Relaxed structures from a DFT study of Cr at the Σ3 (112)[1-10] symmetric tilt grain boundary in fcc Cu

They can include metastable forms and reference structures, such as a clean host or a free molecule. Learned potentials proposed many of the starting structures, and made any amorphous part.

A periodic cell (CrCu231, net moment 4 μB), relaxed in r2SCAN with the first 20 atoms held:
232
Lattice="5.0567 6.1932 0 -5.0567 6.1932 0 0 0 42.5377" pbc="T T T"
Cu 0 0.061 0.922
Cu -1.264 4.151 0.874
Cu 1.264 4.15 0.874
Cu -2.528 6.254 0.922
Cu 0 6.254 0.922
Cu 2.528 6.254 0.922
Cu -1.264 10.344 0.874
Cu 1.264 10.344 0.874
Cu -2.529 3.63 40.982
Cu 0 3.63 40.982
Cu 2.529 3.63 40.982
Cu 0 9.823 40.982
Cu -3.793 5.758 41.424
Cu -1.264 5.758 41.424
Cu 1.264 5.758 41.424
Cu 3.793 5.758 41.424
Cu -1.264 1.926 42.401
Cu 1.264 1.926 42.401
Cu -1.264 8.119 42.401
Cu 1.264 8.119 42.401
Cu 0.001 2.335 2.023
Cu -2.527 8.529 2.023
Cu 0.002 8.529 2.023
Cu 2.53 8.529 2.023
Cu -3.791 6.598 2.962
Cu -1.262 6.598 2.962
Cu 1.266 6.598 2.962
Cu 3.795 6.598 2.961
Cu -2.525 4.514 3.22
Cu 0.004 4.514 3.221
Cu 2.532 4.514 3.221
Cu 0.003 10.707 3.221
Cu -1.261 2.566 4.205
Cu 1.267 2.567 4.205
Cu -1.261 8.76 4.205
Cu 1.267 8.76 4.205
Cu 0.002 0.53 5.032
Cu -2.526 6.723 5.033
Cu 0.002 6.723 5.033
Cu 2.531 6.723 5.032
Cu -3.791 4.659 5.54
Cu -1.263 4.659 5.54
Cu 1.266 4.66 5.54
Cu 3.794 4.659 5.541
Cu 0.001 2.634 6.391
Cu -2.527 8.827 6.391
Cu 0.002 8.827 6.391
Cu 2.53 8.827 6.391
Cu -3.792 6.762 7.155
Cu -1.264 6.762 7.155
Cu 1.265 6.762 7.155
Cu 3.793 6.762 7.155
Cu -2.53 4.704 7.789
Cu -0.001 4.704 7.789
Cu 2.527 4.704 7.79
Cu -0.001 10.897 7.789
Cu -1.265 2.656 8.576
Cu 1.263 2.656 8.576
Cu -1.266 8.85 8.576
Cu 1.263 8.849 8.576
Cu -0.003 0.593 9.314
Cu -2.531 6.786 9.315
Cu -0.002 6.786 9.314
Cu 2.526 6.786 9.316
Cu -3.796 4.729 10.002
Cu -1.268 4.729 10.002
Cu 1.26 4.729 10.002
Cu 3.789 4.729 10.002
Cu -0.004 2.674 10.762
Cu -2.532 8.868 10.763
Cu -0.003 8.867 10.763
Cu 2.525 8.868 10.763
Cu -3.798 6.808 11.491
Cu -1.268 6.808 11.491
Cu 1.26 6.808 11.492
Cu 3.788 6.809 11.493
Cu -2.534 4.749 12.197
Cu -0.005 4.749 12.196
Cu 2.523 4.749 12.197
Cu -0.006 10.942 12.196
Cu -1.27 2.693 12.956
Cu 1.258 2.693 12.956
Cu -1.27 8.886 12.956
Cu 1.259 8.886 12.956
Cu -0.007 0.634 13.674
Cu -2.535 6.828 13.669
Cu -0.006 6.827 13.674
Cu 2.522 6.828 13.675
Cu -3.8 4.767 14.382
Cu -1.271 4.767 14.382
Cu 1.257 4.767 14.382
Cu 3.785 4.767 14.382
Cu -0.008 2.709 15.16
Cu -2.536 8.905 15.16
Cu -0.007 8.902 15.16
Cu 2.521 8.903 15.161
Cu -3.798 6.85 15.848
Cu -1.276 6.85 15.848
Cu 1.256 6.85 15.855
Cu 3.783 6.85 15.855
Cu -2.537 4.783 16.555
Cu -0.01 4.783 16.555
Cu 2.519 4.786 16.556
Cu -0.008 10.976 16.555
Cu -1.275 2.729 17.389
Cu 1.255 2.732 17.384
Cu -1.274 8.926 17.384
Cu 1.256 8.923 17.389
Cu -0.001 0.68 18.007
Cu -2.539 6.877 18.018
Cu -0.019 6.874 18.007
Cu 2.518 6.877 18.023
Cu -3.8 4.803 18.716
Cu -1.278 4.803 18.716
Cu 1.253 4.803 18.714
Cu 3.783 4.803 18.714
Cu -0.013 2.785 19.675
Cu -2.539 8.981 19.682
Cu -0.01 8.979 19.675
Cu 2.517 8.971 19.706
Cu 1.226 6.838 20.13
Cu 3.809 6.838 20.13
Cu -3.795 6.85 20.15
Cu -1.283 6.85 20.15
Cu -1.28 4.536 21.105
Cu 1.237 4.489 21.105
Cu -1.26 10.683 21.104
Cu 1.257 10.729 21.105
Cu -1.243 2.315 22.035
Cu 1.215 8.508 22.035
Cu 1.263 2.271 22.074
Cu -1.291 8.465 22.073
Cu 0.008 0.174 22.241
Cu -2.54 6.359 22.246
Cu -0.032 6.368 22.241
Cr 2.517 6.374 22.255
Cu 2.514 4.033 23.303
Cu -2.542 4.054 23.271
Cu -0.001 4.077 23.276
Cu -0.027 10.27 23.276
Cu -3.806 5.946 24.293
Cu -1.279 5.946 24.293
Cu 1.236 5.945 24.339
Cu 3.793 5.944 24.34
Cu -0.019 1.855 24.387
Cu -2.544 8.029 24.438
Cu -0.013 8.049 24.386
Cu 2.513 8.051 24.414
Cu -1.278 3.748 25.465
Cu 1.244 3.737 25.478
Cu -1.275 9.93 25.478
Cu 1.246 9.941 25.464
Cu -2.543 5.75 26.347
Cu -0.028 5.745 26.369
Cu 2.513 5.741 26.368
Cu -0.001 11.938 26.37
Cu -1.278 1.63 26.761
Cu 1.249 1.63 26.774
Cu -1.278 7.823 26.774
Cu 1.248 7.823 26.762
Cu -2.543 3.64 27.659
Cu -0.017 3.637 27.667
Cu 2.514 3.638 27.671
Cu -0.012 9.831 27.667
Cu -3.8 5.712 28.461
Cu -1.284 5.712 28.461
Cu 1.248 5.712 28.459
Cu 3.782 5.712 28.459
Cu 2.517 7.776 29.047
Cu -0.011 1.583 29.052
Cu -2.54 7.777 29.055
Cu -0.012 7.776 29.051
Cu -1.277 3.634 29.855
Cu 1.251 3.634 29.858
Cu -1.275 9.827 29.858
Cu 1.254 9.827 29.855
Cu -2.539 5.708 30.612
Cu -0.012 5.708 30.606
Cu 2.518 5.708 30.605
Cu -0.009 11.901 30.606
Cu -1.273 1.579 31.277
Cu 1.255 1.579 31.28
Cu -1.273 7.772 31.28
Cu 1.256 7.772 31.277
Cu -2.537 3.64 32.046
Cu -0.01 3.64 32.046
Cu 2.52 3.64 32.047
Cu -0.008 9.834 32.047
Cu -3.801 5.709 32.782
Cu -1.271 5.709 32.782
Cu 1.256 5.709 32.779
Cu 3.785 5.709 32.779
Cu -0.007 1.583 33.481
Cu -2.535 7.775 33.482
Cu -0.006 7.776 33.481
Cu 2.522 7.775 33.48
Cu -1.271 3.647 34.242
Cu 1.258 3.647 34.242
Cu -1.27 9.84 34.242
Cu 1.258 9.84 34.242
Cu -2.533 5.713 34.962
Cu -0.004 5.713 34.962
Cu 2.523 5.713 34.96
Cu -0.006 11.906 34.962
Cu -1.268 1.588 35.671
Cu 1.26 1.588 35.671
Cu -1.268 7.781 35.671
Cu 1.26 7.781 35.671
Cu -2.532 3.653 36.448
Cu -0.004 3.653 36.448
Cu 2.525 3.653 36.448
Cu -0.003 9.846 36.448
Cu -3.795 5.714 37.141
Cu -1.267 5.714 37.141
Cu 1.262 5.714 37.141
Cu 3.79 5.714 37.141
Cu -0.001 1.595 37.849
Cu -2.53 7.788 37.849
Cu -0.001 7.788 37.849
Cu 2.527 7.788 37.849
Cu -1.265 3.658 38.676
Cu 1.263 3.658 38.675
Cu -1.265 9.852 38.675
Cu 1.263 9.852 38.676
Cu -2.529 5.712 39.305
Cu 0 5.712 39.305
Cu 2.528 5.712 39.306
Cu 0 11.905 39.305
Cu -1.263 1.602 40.012
Cu 1.265 1.602 40.012
Cu -1.263 7.795 40.012
Cu 1.265 7.795 40.012

A slab (CrCu231, net moment 4 μB), relaxed in r2SCAN with the first 20 atoms held:
232
Lattice="5.0567 6.1932 0 -5.0567 6.1932 0 0 0 54.39" pbc="T T F"
Cu -2.526 3.67 26.237
Cu 0.003 3.67 26.237
Cu 2.531 3.67 26.237
Cu 0.003 9.863 26.237
Cu -3.79 5.796 26.675
Cu -1.262 5.796 26.675
Cu 1.267 5.796 26.675
Cu 3.795 5.796 26.675
Cu -1.262 1.969 27.656
Cu 1.267 1.969 27.656
Cu -1.262 8.162 27.656
Cu 1.267 8.162 27.656
Cu 0.003 0.103 28.703
Cu -1.262 4.193 28.675
Cu 1.267 4.193 28.675
Cu -2.526 6.297 28.703
Cu 0.003 6.297 28.703
Cu 2.531 6.297 28.703
Cu -1.262 10.386 28.675
Cu 1.267 10.386 28.675
Cu -1.277 3.774 6.472
Cu 1.252 3.774 6.472
Cu -1.277 9.967 6.472
Cu 1.252 9.967 6.472
Cu -2.541 5.801 7.1
Cu -0.013 5.801 7.1
Cu 2.516 5.801 7.1
Cu -0.013 11.994 7.1
Cu -1.278 1.651 7.755
Cu 1.251 1.651 7.755
Cu -1.278 7.845 7.755
Cu 1.251 7.845 7.755
Cu -2.542 3.703 8.555
Cu -0.013 3.703 8.555
Cu 2.515 3.703 8.555
Cu -0.013 9.896 8.555
Cu -3.806 5.803 9.268
Cu -1.277 5.803 9.268
Cu 1.251 5.803 9.268
Cu 3.78 5.803 9.268
Cu -0.012 1.667 9.986
Cu -2.541 7.86 9.986
Cu -0.012 7.86 9.986
Cu 2.516 7.86 9.986
Cu -1.275 3.736 10.725
Cu 1.253 3.736 10.725
Cu -1.275 9.929 10.725
Cu 1.253 9.929 10.725
Cu -2.538 5.8 11.455
Cu -0.01 5.8 11.454
Cu 2.519 5.8 11.455
Cu -0.01 11.993 11.455
Cu -1.274 1.67 12.18
Cu 1.255 1.67 12.18
Cu -1.274 7.863 12.18
Cu 1.255 7.863 12.18
Cu -2.538 3.733 12.914
Cu -0.009 3.733 12.914
Cu 2.519 3.733 12.914
Cu -0.009 9.926 12.914
Cu -3.801 5.798 13.646
Cu -1.273 5.798 13.646
Cu 1.256 5.798 13.646
Cu 3.784 5.798 13.646
Cu -0.007 1.667 14.372
Cu -2.536 7.86 14.372
Cu -0.007 7.86 14.372
Cu 2.521 7.86 14.372
Cu -1.271 3.73 15.103
Cu 1.258 3.73 15.103
Cu -1.271 9.923 15.103
Cu 1.258 9.923 15.103
Cu -2.534 5.793 15.834
Cu -0.006 5.793 15.834
Cu 2.523 5.793 15.834
Cu -0.006 11.986 15.834
Cu -1.269 1.664 16.561
Cu 1.259 1.664 16.561
Cu -1.269 7.857 16.561
Cu 1.259 7.857 16.561
Cu -2.533 3.726 17.297
Cu -0.005 3.726 17.297
Cu 2.523 3.726 17.297
Cu -0.005 9.919 17.297
Cu -3.796 5.788 18.023
Cu -1.268 5.788 18.023
Cu 1.261 5.788 18.023
Cu 3.789 5.788 18.023
Cu -0.003 1.66 18.746
Cu -2.531 7.853 18.746
Cu -0.003 7.853 18.746
Cu 2.526 7.853 18.746
Cu -1.266 3.722 19.495
Cu 1.262 3.723 19.495
Cu -1.266 9.916 19.495
Cu 1.262 9.916 19.495
Cu -2.53 5.783 20.211
Cu -0.002 5.783 20.211
Cu 2.527 5.783 20.211
Cu -0.002 11.977 20.211
Cu -1.265 1.656 20.929
Cu 1.263 1.656 20.929
Cu -1.265 7.849 20.929
Cu 1.263 7.849 20.929
Cu -2.529 3.717 21.702
Cu 0 3.717 21.702
Cu 2.528 3.717 21.702
Cu 0 9.91 21.702
Cu -3.792 5.774 22.392
Cu -1.263 5.774 22.392
Cu 1.265 5.774 22.392
Cu 3.793 5.774 22.392
Cu 0.002 1.652 23.105
Cu -2.527 7.846 23.105
Cu 0.001 7.846 23.105
Cu 2.53 7.846 23.104
Cu -1.262 3.711 23.931
Cu 1.266 3.711 23.931
Cu -1.262 9.905 23.931
Cu 1.266 9.905 23.931
Cu -2.526 5.763 24.556
Cu 0.003 5.763 24.555
Cu 2.531 5.763 24.555
Cu 0.002 11.956 24.556
Cu -1.261 1.648 25.266
Cu 1.268 1.648 25.266
Cu -1.261 7.841 25.266
Cu 1.268 7.841 25.266
Cu 0.004 2.363 29.82
Cu -2.525 8.556 29.82
Cu 0.004 8.556 29.82
Cu 2.532 8.556 29.819
Cu -3.788 6.603 30.742
Cu -1.26 6.603 30.742
Cu 1.268 6.604 30.742
Cu 3.797 6.603 30.742
Cu -2.523 4.519 31.045
Cu 0.005 4.519 31.044
Cu 2.533 4.519 31.045
Cu 0.005 10.713 31.044
Cu -1.26 2.548 32.007
Cu 1.269 2.548 32.007
Cu -1.259 8.742 32.007
Cu 1.269 8.742 32.007
Cu 0.004 0.492 32.819
Cu -2.525 6.685 32.82
Cu 0.003 6.684 32.819
Cu 2.532 6.684 32.82
Cu -1.261 4.621 33.361
Cu 1.267 4.621 33.361
Cu -1.262 10.814 33.361
Cu 1.266 10.814 33.361
Cu 0.002 2.583 34.195
Cu -2.526 8.776 34.195
Cu 0.003 8.777 34.195
Cu 2.531 8.776 34.196
Cu -3.791 6.705 34.952
Cu -1.263 6.705 34.952
Cu 1.265 6.705 34.95
Cu 3.795 6.704 34.95
Cu -2.528 4.643 35.604
Cu 0 4.644 35.605
Cu 2.529 4.643 35.605
Cu 0 10.837 35.606
Cu -1.264 2.588 36.382
Cu 1.264 2.588 36.382
Cu -1.265 8.781 36.382
Cu 1.264 8.781 36.382
Cu -0.002 0.52 37.119
Cu -2.53 6.712 37.119
Cu -0.002 6.713 37.119
Cu 2.527 6.713 37.114
Cu -3.796 4.652 37.818
Cu -1.267 4.652 37.817
Cu 1.262 4.652 37.819
Cu 3.789 4.652 37.819
Cu -0.001 2.592 38.569
Cu -2.531 8.784 38.569
Cu -0.004 8.785 38.569
Cu 2.526 8.785 38.566
Cu -3.797 6.72 39.301
Cu -1.267 6.72 39.301
Cu 1.264 6.719 39.296
Cu 3.786 6.719 39.296
Cu -2.533 4.657 40.015
Cu -0.003 4.657 40.019
Cu 2.523 4.654 40.021
Cu -0.007 10.851 40.019
Cu -1.27 2.596 40.751
Cu 1.26 2.596 40.761
Cu -1.271 8.789 40.761
Cu 1.259 8.789 40.751
Cu -0.014 0.532 41.479
Cu -2.535 6.723 41.483
Cu 0.001 6.725 41.479
Cu 2.522 6.718 41.484
Cu -3.8 4.66 42.211
Cu -1.271 4.66 42.21
Cu 1.256 4.66 42.223
Cu 3.787 4.661 42.223
Cu -0.013 2.603 42.947
Cu -0.001 8.796 42.947
Cu 2.521 8.78 42.936
Cu -2.536 8.792 42.957
Cu -3.813 6.73 43.658
Cu -1.261 6.73 43.658
Cu 1.259 6.725 43.677
Cu 3.782 6.725 43.678
Cu -2.538 4.631 44.399
Cu -0.024 4.669 44.419
Cu 2.519 4.66 44.418
Cu 0.005 10.862 44.419
Cu -1.276 2.59 45.139
Cu 1.239 2.624 45.135
Cu -1.258 8.817 45.135
Cu 1.257 8.783 45.139
Cu -0.037 0.485 45.867
Cr -2.537 6.7 45.893
Cu 0.018 6.678 45.867
Cu 2.519 6.681 45.855
Cu -1.257 4.598 46.676
Cu 1.259 4.624 46.662
Cu -1.278 10.817 46.661
Cu 1.238 10.791 46.676
Cu 0.004 2.552 47.313
Cu -0.022 8.746 47.312
Cu 2.519 8.764 47.316
Cu -2.537 8.792 47.372
Cu -3.818 6.726 48.015
Cu -1.256 6.726 48.015
Cu 1.269 6.735 47.953
Cu 3.77 6.734 47.954

A slab (CrCu231, net moment 4.1 μB), relaxed in r2SCAN with the first 20 atoms held:
232
Lattice="5.0567 6.1932 0 -5.0567 6.1932 0 0 0 54.39" pbc="T T F"
Cu -2.526 3.67 26.237
Cu 0.003 3.67 26.237
Cu 2.531 3.67 26.237
Cu 0.003 9.863 26.237
Cu -3.79 5.796 26.675
Cu -1.262 5.796 26.675
Cu 1.267 5.796 26.675
Cu 3.795 5.796 26.675
Cu -1.262 1.969 27.656
Cu 1.267 1.969 27.656
Cu -1.262 8.162 27.656
Cu 1.267 8.162 27.656
Cu 0.003 0.103 28.703
Cu -1.262 4.193 28.675
Cu 1.267 4.193 28.675
Cu -2.526 6.297 28.703
Cu 0.003 6.297 28.703
Cu 2.531 6.297 28.703
Cu -1.262 10.386 28.675
Cu 1.267 10.386 28.675
Cu -1.277 3.774 6.472
Cu 1.252 3.774 6.472
Cu -1.276 9.967 6.472
Cu 1.252 9.967 6.472
Cu -2.541 5.801 7.1
Cu -0.013 5.801 7.1
Cu 2.516 5.801 7.1
Cu -0.012 11.994 7.1
Cu -1.277 1.651 7.755
Cu 1.251 1.651 7.755
Cu -1.277 7.844 7.755
Cu 1.251 7.844 7.755
Cu -2.541 3.703 8.555
Cu -0.013 3.703 8.555
Cu 2.515 3.703 8.555
Cu -0.013 9.896 8.555
Cu -3.805 5.803 9.268
Cu -1.277 5.803 9.268
Cu 1.251 5.803 9.268
Cu 3.78 5.803 9.268
Cu -0.012 1.667 9.986
Cu -2.54 7.86 9.986
Cu -0.012 7.86 9.986
Cu 2.516 7.86 9.986
Cu -1.275 3.736 10.725
Cu 1.253 3.736 10.725
Cu -1.275 9.929 10.725
Cu 1.253 9.929 10.725
Cu -2.538 5.8 11.455
Cu -0.01 5.8 11.455
Cu 2.519 5.8 11.455
Cu -0.01 11.993 11.455
Cu -1.273 1.67 12.18
Cu 1.255 1.67 12.18
Cu -1.273 7.863 12.18
Cu 1.255 7.863 12.18
Cu -2.538 3.733 12.914
Cu -0.009 3.733 12.914
Cu 2.519 3.733 12.914
Cu -0.009 9.926 12.914
Cu -3.801 5.798 13.646
Cu -1.273 5.798 13.646
Cu 1.256 5.798 13.646
Cu 3.784 5.798 13.646
Cu -0.007 1.667 14.372
Cu -2.536 7.86 14.372
Cu -0.007 7.86 14.372
Cu 2.521 7.86 14.372
Cu -1.27 3.73 15.103
Cu 1.258 3.73 15.103
Cu -1.27 9.923 15.103
Cu 1.258 9.923 15.103
Cu -2.534 5.793 15.834
Cu -0.006 5.793 15.834
Cu 2.523 5.793 15.834
Cu -0.006 11.986 15.834
Cu -1.269 1.664 16.561
Cu 1.259 1.664 16.561
Cu -1.269 7.857 16.561
Cu 1.259 7.857 16.561
Cu -2.533 3.726 17.297
Cu -0.005 3.726 17.297
Cu 2.524 3.726 17.297
Cu -0.005 9.919 17.297
Cu -3.796 5.788 18.023
Cu -1.268 5.788 18.023
Cu 1.261 5.788 18.023
Cu 3.789 5.788 18.023
Cu -0.002 1.66 18.746
Cu -2.531 7.853 18.746
Cu -0.002 7.853 18.746
Cu 2.526 7.853 18.746
Cu -1.266 3.723 19.495
Cu 1.262 3.723 19.495
Cu -1.266 9.916 19.495
Cu 1.262 9.916 19.495
Cu -2.53 5.783 20.211
Cu -0.001 5.784 20.211
Cu 2.527 5.783 20.211
Cu -0.001 11.977 20.211
Cu -1.265 1.656 20.929
Cu 1.263 1.656 20.929
Cu -1.265 7.849 20.929
Cu 1.263 7.849 20.929
Cu -2.529 3.717 21.702
Cu 0 3.717 21.702
Cu 2.528 3.717 21.702
Cu 0 9.911 21.702
Cu -3.792 5.775 22.392
Cu -1.263 5.775 22.392
Cu 1.265 5.775 22.392
Cu 3.793 5.775 22.392
Cu 0.001 1.652 23.105
Cu -2.527 7.846 23.105
Cu 0.002 7.846 23.105
Cu 2.53 7.846 23.105
Cu -1.262 3.711 23.931
Cu 1.266 3.711 23.931
Cu -1.262 9.905 23.931
Cu 1.266 9.905 23.931
Cu -2.526 5.763 24.555
Cu 0.003 5.763 24.556
Cu 2.531 5.763 24.555
Cu 0.002 11.956 24.556
Cu -1.26 1.648 25.266
Cu 1.268 1.648 25.266
Cu -1.261 7.841 25.266
Cu 1.268 7.841 25.266
Cu 0.004 2.363 29.819
Cu -2.524 8.557 29.82
Cu 0.004 8.557 29.819
Cu 2.532 8.557 29.82
Cu -3.789 6.605 30.742
Cu -1.26 6.605 30.742
Cu 1.268 6.605 30.742
Cu 3.797 6.605 30.742
Cu -2.523 4.521 31.042
Cu 0.005 4.521 31.042
Cu 2.534 4.521 31.043
Cu 0.005 10.714 31.043
Cu -1.259 2.552 32.006
Cu 1.269 2.552 32.006
Cu -1.259 8.745 32.006
Cu 1.269 8.745 32.006
Cu 0.004 0.496 32.82
Cu -2.525 6.689 32.82
Cu 0.004 6.689 32.82
Cu 2.532 6.689 32.82
Cu -1.261 4.626 33.36
Cu 1.267 4.626 33.359
Cu -1.261 10.819 33.36
Cu 1.267 10.819 33.359
Cu 0.003 2.588 34.194
Cu -2.526 8.782 34.195
Cu 0.003 8.781 34.195
Cu 2.53 8.781 34.194
Cu -3.791 6.71 34.951
Cu -1.262 6.71 34.95
Cu 1.266 6.71 34.951
Cu 3.794 6.71 34.951
Cu -2.528 4.649 35.604
Cu 0.001 4.649 35.604
Cu 2.529 4.65 35.605
Cu 0 10.843 35.605
Cu -1.264 2.594 36.377
Cu 1.265 2.595 36.381
Cu -1.264 8.787 36.381
Cu 1.264 8.788 36.381
Cu -0.002 0.526 37.118
Cu -2.53 6.72 37.118
Cu -0.001 6.72 37.118
Cu 2.527 6.72 37.118
Cu -3.796 4.66 37.818
Cu -1.267 4.66 37.815
Cu 1.263 4.659 37.818
Cu 3.79 4.659 37.818
Cu -0.004 2.598 38.562
Cu -2.531 8.792 38.567
Cu -0.002 8.792 38.567
Cu 2.528 8.792 38.562
Cu -3.798 6.727 39.301
Cu -1.267 6.728 39.299
Cu 1.263 6.727 39.301
Cu 3.789 6.724 39.303
Cu -2.532 4.665 40.014
Cu -0.004 4.665 40.014
Cu 2.525 4.665 40.023
Cu -0.005 10.858 40.023
Cu -1.269 2.598 40.747
Cu 1.254 2.605 40.746
Cu 1.264 8.798 40.746
Cu -1.269 8.798 40.754
Cu -0.005 0.538 41.493
Cu -2.535 6.731 41.483
Cu -0.006 6.731 41.483
Cu 2.521 6.731 41.493
Cu -3.794 4.674 42.214
Cu -1.271 4.659 42.204
Cu 1.253 4.674 42.215
Cu 3.786 4.671 42.228
Cu -0.01 2.605 42.941
Cu -2.545 8.804 42.931
Cu 0.003 8.804 42.93
Cu 2.526 8.798 42.941
Cu -3.79 6.747 43.684
Cu -1.272 6.708 43.665
Cu 1.246 6.747 43.683
Cu 3.785 6.739 43.685
Cu -2.533 4.651 44.409
Cu -0.012 4.651 44.409
Cu 2.504 4.689 44.413
Cu 0.008 10.882 44.414
Cu -1.273 2.597 45.141
Cu 1.224 2.595 45.146
Cu 1.287 8.788 45.146
Cr -1.273 8.797 45.194
Cu -0.018 0.497 45.871
Cu -2.561 6.651 45.866
Cu 0.015 6.651 45.866
Cu 2.528 6.691 45.871
Cu -1.273 4.624 46.656
Cu 1.268 4.612 46.651
Cu 3.784 4.665 46.728
Cu 1.242 10.805 46.65
Cu -0.011 2.588 47.324
Cu 2.523 8.781 47.324
Cu -2.555 8.783 47.392
Cu 0.01 8.783 47.392
Cu -1.272 6.751 47.928
Cu -3.814 6.734 47.952
Cu 1.269 6.734 47.952
Cu 3.784 6.786 47.98
